{"compound": "Mg₃Y₃Ag₂Zn", "space_group": "P31m", "system": "neutral Mg on the Ag site (Mg_{Ag}), simulation box of 27 atoms", "method": "optPBE-vdW", "density of states N(E) averaged over approximately E_F ± 0.4 eV [states/eV per atom]": 0.799}
{"compound": "Ni₃GaTe₂", "space_group": "P6₃/mmc", "system": "freestanding sheet, layer count 1", "method": "PBEsol+DMFT", "max. long-lived d moment (PM state) [μ_B]": 0.086, "maximum instantaneous local moment of a d shell [μ_B]": 0.997, "mass enhancement factor": 1.317}
{"compound": "Rh3In", "space_group": "I4/mmm", "system": "(100) surface, 7.9 Å film", "method": "PBEsol", "surface energy σ [J/m2]": 2.1}
{"compound": "Cs₂SeCl₆ (cesium hexachloroselenate(IV))", "space_group": "Fm3̄m", "system": "(1 1 0) surface, 10.9-Å-thick slab", "method": "HSE12s", "conduction band minimum below the vacuum level [eV]": 3.7}
{"compound": "Ta₂VFe", "space_group": "Pm3̄m", "method": "PET-OMat-S (machine-learned potential)", "Poisson's ratio (Voigt–Reuss–Hill average)": 0.344, "polycrystalline longitudinal elastic wave velocity v_l [km s⁻¹]": 4.731, "aggregate shear-wave velocity V_S [km s⁻¹]": 2.307, "Debye temperature from elastic wave velocities [K]": 312.9}
{"compound": "Mg₂LaCd₃", "space_group": "Amm2", "method": "PET-OMat-S (machine-learned potential)", "mean atomic volume [Å³ per atom]": 25}
{"compound": "In₇P₂Sb₅", "space_group": "Cm", "system": "Cd on the In site (Cd_{In}) (site 4 of 7), 1/21 substitution", "method": "r2SCAN", "calculated ε(lowest unoccupied) − ε(highest occupied) [eV]": 0.000}
{"compound": "ZrPtCuAl (1 1 0)", "space_group": "F4̄3m", "system": "6.7-Å-thick slab", "method": "PBEsol", "surface energy σ [J/m2]": 1.8}
{"compound": "LiMgPdSn (1 1 0)", "space_group": "F4̄3m", "system": "4.5-Å-thick slab", "method": "LDA", "remark": "doubtful: it includes the strain energy of another functional's geometry", "surface energy σ [J/m2]": 1.0}
{"compound": "Rb₄In₂S₅", "space_group": "P1̄", "system": "Hg on the In site (Hg_{In}) (site 2 of 2), 1/8 substitution", "method": "HSE06", "calculated widest DOS gap near the Fermi level E_F [eV]": 2.532, "calculated ε(lowest unoccupied) − ε(highest occupied) [eV]": 0.490, "total spin moment m_s of the cell [μ_B]": 1, "largest atomic spin magnetic moment [μ_B]": 0.247}
{"compound": "Sc₄AsTe₃", "space_group": "Cmmm", "system": "Ni on the As site (Ni_{As}), 1/4 substitution", "method": "LDA", "density of states N(E) averaged over approximately E_F ± 0.4 eV [states/eV per atom]": 0.561}
{"compound": "In₃Se₃S", "space_group": "R3̄m", "method": "r2SCAN", "aggregate shear-wave velocity V_S [km s⁻¹]": 1.433, "Debye temperature from elastic wave velocities [K]": 161.6}
{"compound": "CsHg₂InSe₄", "space_group": "I222", "method": "PBEsol", "remark": "doubtful", "directionally averaged hole effective mass (harmonic mean) [mₑ]": 1.184}
{"compound": "TiRhCuAl", "space_group": "F4̄3m", "system": "neutral Al on the Ti site (Al_{Ti}), simulation box of 32 atoms", "method": "r2SCAN", "density of states N(E) averaged over approximately E_F ± 0.4 eV [states/eV per atom]": 0.600}
{"compound": "Li₂AgTlCl₆", "space_group": "R3", "system": "Al on the Tl site (Al_{Tl}), 1/4 substitution", "method": "PBEsol", "calculated ε(lowest unoccupied) − ε(highest occupied) [eV]": 1.022}
{"compound": "TiRh₂Al₃ (1 1 0)", "space_group": "P4/mmm", "system": "4.2-Å-thick slab", "method": "PBEsol", "WF [eV]": 4.6}
{"compound": "Ti2TaB6", "space_group": "P6/mmm", "method": "LDA", "density of states N(E) averaged over approximately E_F ± 0.4 eV [states/eV per atom]": 0.226}
{"compound": "WVS₄", "space_group": "Cm", "system": "freestanding sheet, layer count 1", "method": "mBEEF", "density of states N(E) averaged over approximately E_F ± 0.2 eV [states/eV per atom]": 0.441}
{"compound": "ZrTiPd2", "space_group": "P4/mmm", "system": "(110) surface, 10.8 Å film", "method": "HSEsol", "density of states N(E) averaged over approximately E_F ± 0.2 eV [states/eV per atom]": 0.728}
{"compound": "Tl₂HgSe₂", "space_group": "P2₁/c", "system": "neutral Se monovacancy (V_{Se}), 30-atom cell, chemical potentials of the pure elements", "method": "r²SCAN+D4+SOC", "remark": "doubtful: it includes the strain energy of another functional's geometry", "formation energy E_f [eV]": 1.3}
{"compound": "TiCrCo₂", "space_group": "P4/mmm", "method": "r2SCAN", "remark": "doubtful", "density of states N(E) averaged over approximately E_F ± 0.4 eV [states/eV per atom]": 0.419, "spin polarization around the Fermi energy [%]": 64.81, "largest atomic spin magnetic moment [μ_B]": 2.454}
{"compound": "Pt₄Ag", "space_group": "C2/m", "method": "PBEsol", "mean atomic volume [Å³ per atom]": 15}
{"compound": "CoIn₆", "space_group": "P4/mmm", "method": "r2SCAN", "density of states N(E) averaged over approximately E_F ± 0.4 eV [states/eV per atom]": 0.580}
{"compound": "Cu2Sn2AsP2Sb", "space_group": "C2", "method": "PET-OMat-S (machine-learned potential)", "mean atomic volume [Å³ per atom]": 24}